Computed values

We ran r2SCAN meta-GGA on an O atom (bonded to 3 In and 1 Ga; 3.52 Å from the defect) at an O vacancy (charge 0; the missing O was bonded to 4 In; nearest metals In at 2.0 Å, In at 2.1 Å, In at 2.5 Å, In at 2.5 Å and Ga at 3.5 Å) in low-density non-crystalline InGaZnO<sub>4</sub> (mass density 5.53 g/cm³) (remark: such values missed their lab check; a learned potential made the glass) and found that its NQCC C_Q for ¹⁷O is -1.96 MHz and its quadrupolar asymmetry is 0.70.